Calculated properties

Compound; Symmetry; Case; Functional; Result
rhombohedral MgCo4O5; R3m, rhombohedral; -; rigid-ion Morse (force field); lowest q = 0 optical phonon frequency ν_opt (minus sign if imaginary) 54.62 cm-1
CsCl-type ScAl; -; +4.5% (111) biaxial strain; r2SCAN; lowest q = 0 optical phonon frequency ν_opt (minus sign if imaginary) 238.5 cm-1
Li2ClBr; P3m1; +2% biaxial strain in the (0001) plane, other dimensions held; revPBE+D3(BJ); "lowest q = 0 optical phonon frequency ν_opt (minus sign if imaginary) 59.75 cm-1; mean high-frequency relative permittivity 2.606"
orthorhombic HfGeSi; Fdd2, orthorhombic; -; optB88-vdW; lowest q = 0 optical phonon frequency ν_opt (minus sign if imaginary) 103.3 cm-1
rhombohedral GeTe; -; +1.6% (0001) biaxial strain; PET-MAD-S 1.6 (machine-learned potential); lowest q = 0 optical phonon frequency ν_opt (minus sign if imaginary) 94.86 cm-1
rhombohedral MgCdCo2O4; R3m, rhombohedral; -; PET-OMat-S (machine-learned potential); lowest q = 0 optical phonon frequency ν_opt (minus sign if imaginary) 52.52 cm-1
orthorhombic Li4Mn4PAs3; Amm2, orthorhombic; -; MACE-MPA-0 (machine-learned potential); lowest q = 0 optical phonon frequency ν_opt (minus sign if imaginary) 100.9 cm-1
SrNb2O6; P4/mmm; -; PBEsol; "lowest q = 0 optical phonon frequency ν_opt (minus sign if imaginary) -115.1 cm-1; mean high-frequency relative permittivity 6.092; isotropically averaged refractive index n(λ → ∞) 2.468; optical anisotropy Δn (ne − no) -0.028"
BaAlSiH; P3m1; -2.4% biaxial strain in the (0001) plane; SCAN; lowest q = 0 optical phonon frequency ν_opt (minus sign if imaginary) 142.3 cm-1
tetragonal InGa2As3; I-4m2, tetragonal; -; GFN1-xTB (tight binding); lowest q = 0 optical phonon frequency ν_opt (minus sign if imaginary) 34.94 cm-1
orthorhombic GeSi11; Pmm2, orthorhombic; -; GFN1-xTB (tight binding); lowest q = 0 optical phonon frequency ν_opt (minus sign if imaginary) 79.14 cm-1
trigonal HgZnTe2; P3m1, trigonal; in the unit cell of CdZnTe2; MACE-MPA-0+D3(BJ) (machine-learned potential); lowest q = 0 optical phonon frequency ν_opt (minus sign if imaginary) 30.04 cm-1
SiGe; P-6m2; +2.4% biaxial strain in the (10-10) plane; Tersoff (force field); lowest q = 0 optical phonon frequency ν_opt (minus sign if imaginary) 83.81 cm-1
hexagonal TiSe; P63/mmc, hexagonal; +2.4% (0001) biaxial strain; vdW-DF-C09; lowest q = 0 optical phonon frequency ν_opt (minus sign if imaginary) 172.0 cm-1
cubic Ta3NbC4; Pm-3m, cubic; -; SevenNet-l3i5 (machine-learned potential); lowest q = 0 optical phonon frequency ν_opt (minus sign if imaginary) 103.5 cm-1
monoclinic Sr2ZrRuO6; C2/m, monoclinic; -; MACE-MPA-0 (machine-learned potential); lowest q = 0 optical phonon frequency ν_opt (minus sign if imaginary) 60.21 cm-1
rhombohedral LaCuNCl; R3m, rhombohedral; under an applied pressure of 6 GPa; PBE; lowest q = 0 optical phonon frequency ν_opt (minus sign if imaginary) 99.81 cm-1
trigonal In4GaAlN6; P3m1, trigonal; -; GFN1-xTB (tight binding); lowest q = 0 optical phonon frequency ν_opt (minus sign if imaginary) 37.16 cm-1
trigonal LaHfTaO6; P312, trigonal; -; PET-OMat-S (machine-learned potential); lowest q = 0 optical phonon frequency ν_opt (minus sign if imaginary) 70.22 cm-1
FeOCl-type ZrNBr; -; -; PBE+D3(BJ); "lowest q = 0 optical phonon frequency ν_opt (minus sign if imaginary) 53.91 cm-1; mean high-frequency relative permittivity 5.793; isotropically averaged refractive index n(λ → ∞) 2.407"
hexagonal HfZr; P-6m2, hexagonal; -3% (0001) biaxial strain; PET-OMat-S (machine-learned potential); lowest q = 0 optical phonon frequency ν_opt (minus sign if imaginary) 59.74 cm-1
hexagonal MoSeTe; P63mc, hexagonal; -0.8% (0001) biaxial strain; PBE+D3(BJ); lowest q = 0 optical phonon frequency ν_opt (minus sign if imaginary) 31.82 cm-1
ZrTiSe2Te2; -; sheet, +3% biaxial strain in its plane; r2SCAN; lowest q = 0 optical phonon frequency ν_opt (minus sign if imaginary) -63.95 cm-1
trigonal CaMg2Bi2; P-3m1, trigonal; -; PET-OMat-S (machine-learned potential); lowest q = 0 optical phonon frequency ν_opt (minus sign if imaginary) 52.29 cm-1
GaTe; -; two-dimensional (2D) nanosheet; PBEsol; lowest q = 0 optical phonon frequency ν_opt (minus sign if imaginary) 43.55 cm-1
TaSe2; -; two-dimensional (2D) nanosheet, biaxial in-plane strain ε = -2%; PBEsol; lowest q = 0 optical phonon frequency ν_opt (minus sign if imaginary) 137.3 cm-1
tetragonal TlAlBi2; P4/mmm, tetragonal; -; PET-MAD-S 1.6 (machine-learned potential); lowest q = 0 optical phonon frequency ν_opt (minus sign if imaginary) 23.65 cm-1
ReRu2Si; Fm-3m; -; PET-OMat-S (machine-learned potential); lowest q = 0 optical phonon frequency ν_opt (minus sign if imaginary) -87.75 cm-1
rhombohedral Mg2SbI; R3m, rhombohedral; -; SevenNet-l3i5+D3(BJ) (machine-learned potential); lowest q = 0 optical phonon frequency ν_opt (minus sign if imaginary) 30.88 cm-1
rhombohedral Zr3Si3N8; R3, rhombohedral; -; PET-OMat-S (machine-learned potential); lowest q = 0 optical phonon frequency ν_opt (minus sign if imaginary) 105.5 cm-1
ZrGeO4; Cmmm; -; LDA; lowest q = 0 optical phonon frequency ν_opt (minus sign if imaginary) 118.2 cm-1
trigonal AlGaN2; P3m1, trigonal; -; PBE; lowest q = 0 optical phonon frequency ν_opt (minus sign if imaginary) 182.8 cm-1